Task: estimate the r2SCAN result for RuPSe [P2$_{1}$/c, no. 14].
Answer: formation energy -0.54 eV/atom

Q: What does r2SCAN give for PdPt$_{2}$Cu [P4/mmm, no. 123]?
A: The formation energy is -0.11 eV/atom.

Task: estimate the PBE result for CrPdPt [P4/mmm].
Answer: formation energy -0.22 eV/atom

Task: estimate the PBE result for KCoO$_{2}$ [I$\bar{4}$2d, no. 122].
Answer: formation energy -1.22 eV/atom

Task: estimate the r2SCAN result for V$_{3}$Mn$_{6}$AlSi$_{2}$ [Immm, no. 71].
Answer: formation energy -0.36 eV/atom

Q: What does r2SCAN give for Sr$_{2}$ScOsO$_{6}$ [I4/m, no. 87]?
A: The formation energy is -2.78 eV/atom.

Task: estimate the r2SCAN result for Sr2PO3F3 [Cc].
Answer: formation energy -3.47 eV/atom

Task: estimate the r²SCAN+U result for CaAgVO$_{4}$ [Fdd2, no. 43].
Answer: formation energy -2.32 eV/atom

Task: estimate the r2SCAN result for Ag2AlSiO4 [P1].
Answer: formation energy -2.11 eV/atom

Task: estimate the HSEsol result for PdSe$_{2}$Br$_{6}$ [C2/m, no. 12].
Answer: formation energy -0.21 eV/atom

Q: What does r2SCAN give for AgScS2 [R-3m]?
A: The formation energy is -1.41 eV/atom.

Q: What does r2SCAN give for Hg$_{4}$SO$_{4}$ [P1, no. 1]?
A: The formation energy is -0.79 eV/atom.

Task: estimate the r²SCAN+rVV10 result for CsMnSbSe$_{3}$ [Cmc2$_{1}$, no. 36].
Answer: formation energy -0.85 eV/atom

Task: estimate the r2SCAN result for Ba$_{2}$SbCl [Pnma, no. 62].
Answer: formation energy -1.91 eV/atom

Q: What does r2SCAN give for FeSbO$_{4}$ (iron antimonate) [P2/c, no. 13]?
A: The formation energy is -1.54 eV/atom.

Q: What does r2SCAN give for Mn$_{4}$FeSb$_{4}$ [P6$_{3}$/mmc, no. 194]?
A: The formation energy is -0.12 eV/atom.

Task: estimate the r²SCAN+rVV10 result for K$_{3}$Pt$_{4}$Ge$_{2}$ [P$\bar{6}$2m, no. 189].
Answer: formation energy -0.22 eV/atom

Task: estimate the PBE result for WReOs$_{7}$Pd [Amm2, no. 38].
Answer: formation energy -0.01 eV/atom

Q: What does r²SCAN+rVV10 give for TeO3 [R-3]?
A: The formation energy is -0.94 eV/atom.
In the lab, TeO3 (R-3c) shows a formation enthalpy of -83.6 kcal/mol, or -0.906 eV/atom.

Q: What does r²SCAN+rVV10 give for SrSn$_{2}$Cl$_{6}$ [Amm2, no. 38]?
A: The formation energy is -1.78 eV/atom.

Task: estimate the r2SCAN result for Ti$_{4}$MnAl$_{8}$ [Cmmm, no. 65].
Answer: formation energy -0.36 eV/atom

Q: What does PBE give for CdI2-type vanadium(II) chloride [P$\bar{3}$m1, no. 164]?
A: The formation energy is -1.23 eV/atom.
Measurements on it find a formation enthalpy of -461.5 kJ/mol (hexagonal, 298 K).

Task: estimate the PBEsol result for TiNb$_{4}$ [I4/m, no. 87].
Answer: formation energy 0.02 eV/atom

Q: What does r²SCAN+rVV10 give for Li2HfI6 [P312]?
A: The formation energy is -1.17 eV/atom.